First-principles data

Task: estimate the r²SCAN+rVV10 result for NbC(100) [Fm-3m] grown on HfN(100) [Fm-3m].
Answer: work of interfacial separation 3.90 J/m^2, shortest film–substrate distance 2.20 Å and CPD 1.55 eV

Task: estimate the r²SCAN+rVV10 with HSE06 band edges result for a Co2FeAl(111) [Fm-3m] contact to CdCl2(0001) [R-3m] (remark: this method failed a lab check: a barrier's change between two metals on one substrate).
Answer: n-SBH 0.141 eV and p-SBH 4.72 eV

Q: What does r²SCAN+rVV10 give for Al(110) [Fm-3m] grown on AlGaN2(100) [Pmc2_1] [wurtzite (11-20)], coincidence cell 3?
A: The shortest film–substrate distance is 1.86 Å and the potential step due to the interface dipole is -0.413 eV.

Task: estimate the r²SCAN+rVV10 result for ZnS(111)B [F-43m] grown on Si3N4(0001) [P6_3/m], coincidence cell 2.
Answer: work of interfacial separation 1.87 J/m^2, shortest film–substrate distance 1.96 Å and potential step due to the interface dipole 0.0782 eV